We ran rev-vdW-DF2 on Cl replacing F (Cl_F) in PtAgF6 [R-3] (1 out of 24) and found that its density of electronic states g(E) within roughly 0.4 eV on either side of the Fermi level is 0.708 states/eV per atom.

When Y6BiSe5 [C2/m] is calculated with LDA, the density of electronic states g(E) within roughly 0.4 eV on either side of the Fermi level is 0.468 states/eV per atom.

When NbW4Mo [Amm2] is calculated with r2SCAN, the density of electronic states g(E) within roughly 0.4 eV on either side of the Fermi level is 0.403 states/eV per atom.

When Pt substituting for Al in NbRu2Al [Fm-3m] (1 in 8) is calculated with r2SCAN+rVV10, the density of electronic states g(E) within roughly 0.4 eV on either side of the Fermi level is 0.346 states/eV per atom.

When the neutral Zr vacancy (V_Zr) (14-fold site) in Zr4O [Pm-3m] (40-atom supercell) is calculated with SCAN+rVV10, the density of electronic states g(E) within roughly 0.4 eV on either side of the Fermi level is 0.810 states/eV per atom.

We ran r2SCAN on Sc replacing Ti (Sc_Ti) in Ni3Sn-type Ti3In (1 out of 18) and found that its density of electronic states g(E) within roughly 0.4 eV on either side of the Fermi level is 1.173 states/eV per atom.

We ran HSE06 on Sc2TeSe [P-6m2] and found that its density of electronic states g(E) within roughly 0.4 eV on either side of the Fermi level is 0.508 states/eV per atom.

When neutral Rh on the Ga site (Rh_Ga) in RhZn2Ga [P6_3/mmc] (32-atom supercell) is calculated with HISS, the density of electronic states g(E) within roughly 0.4 eV on either side of the Fermi level is 0.275 states/eV per atom.

When B20 NiSi [P213] is calculated with optB88-vdW, the density of electronic states g(E) within roughly 0.4 eV on either side of the Fermi level is 0.356 states/eV per atom.

When the neutral Ni vacancy (V_Ni) in Rh3NiB2 [C2/m] (36-atom supercell) is calculated with BLYP, the density of electronic states g(E) within roughly 0.4 eV on either side of the Fermi level is 0.642 states/eV per atom.

When a neutral Cu-on-Ag antisite in NiAgCu5 [I4mm] (35-atom cell) is calculated with HSE06, the density of electronic states g(E) within roughly 0.4 eV on either side of the Fermi level is 0.290 states/eV per atom.

We ran AM05 on Ta3Fe [Pm-3n] and found that its density of electronic states g(E) within roughly 0.4 eV on either side of the Fermi level is 0.763 states/eV per atom.

We ran PBEsol on neutral Pd on the Bi site (Pd_Bi) in Pd3Bi2S2 [I2_13] (28-atom supercell) and found that its density of electronic states g(E) within roughly 0.4 eV on either side of the Fermi level is 0.338 states/eV per atom.

We ran PBEsol on Hf replacing Zr (Hf_Zr) (site 2 of 2) in D024 ZrPt3 (1 out of 8) and found that its density of electronic states g(E) within roughly 0.4 eV on either side of the Fermi level is 0.210 states/eV per atom.

When S replacing Te (S_Te) (site 1 of 2) in mitrofanovite Pt3Te4 (1 out of 16) is calculated with HSE06, the density of electronic states g(E) within roughly 0.4 eV on either side of the Fermi level is 0.272 states/eV per atom.

When P replacing C (P_C) in Nb4AuSiC2 [P-6m2] (1 out of 8) is calculated with HSE12s, the density of electronic states g(E) within roughly 0.4 eV on either side of the Fermi level is 0.394 states/eV per atom.